- Os/CdS(10-10) metal-semiconductor junction: r²SCAN interfacial energy γ 1.95 J m⁻²